Simulation summary

Formula & Space group & Method & Formation energy [eV per atom] \\
\hline
HfTiGe2C4 & P3m1 & MS0 & 0.21 \\